| crystal | space group | theory | formation energy from the elements [eV per atom] |
|---|---|---|---|
| Ba2Li4Sn2SeS5Te2 | Cm | PET-OMat-S+D3(BJ) (machine-learned potential) | -1.22 |
| hexagonal V₄HfSiN₂ | No. 187 | SevenNet-0 (machine-learned potential) | -0.72 |